reaction IrCp(CO)2* → Ir(cyclo[CCHCHCHCH])(CO)2* + H* on Ir(100) by harmonic transition-state theory on optB88-vdW//rev-vdW-DF2 (remark: the same calculation in rev-vdW-DF2 missed its lab check on barriers; an adsorbate's ring lies on the surface, and has nearly left its metal; it probably has a faster way to split) -> base-10 logarithm of the forward reaction rate constant in s⁻¹ at 200 °C 5.9, base-10 logarithm of the forward reaction rate constant in s⁻¹ at 300 °C 7.2, base-10 logarithm of the forward reaction rate constant in s⁻¹ at 400 °C 8.1, log10(k_rev/s⁻¹) at 300 °C, per site at unit coverages 0.7
surface reaction Ru(cyclo[CH2CHCHCHCHCH])(CO)3_ads → Ru(CO)3_ads + cyclo[CH2CHCHCHCHCH]_ads on Ru(10-15) by harmonic transition-state theory on optB88-vdW//rev-vdW-DF2 (remark: the same calculation in rev-vdW-DF2 missed its lab check on barriers; an adsorbate's ring lies on the surface, and has nearly left its metal) -> base-10 logarithm of the forward reaction rate constant in s⁻¹ at 200 °C 9.6, base-10 logarithm of the forward reaction rate constant in s⁻¹ at 300 °C 10.2, base-10 logarithm of the forward reaction rate constant in s⁻¹ at 400 °C 10.6